| compound | space group | theory | result |
|---|---|---|---|
| Y3Mg9Rh2 | Immm, orthorhombic | DFT-r2SCAN | mean Bader basin volume (Y) 21.2 Å³; mean Bader basin volume (Mg) 14.9 Å³; mean Bader basin volume (Rh) 55.1 Å³ |
| Li2MgGeS4 | Pmn2_1, orthorhombic | DFT-r2SCAN | electron density of states mass 2.4 m_e; effective density of conduction states at 300 K 9.2e+19 per cm³; distance to the next conduction band 0.00 eV; hole mass 1.7 m_e; hole density of states mass 3.8 m_e; effective density of valence states at 300 K 1.9e+20 per cm³ |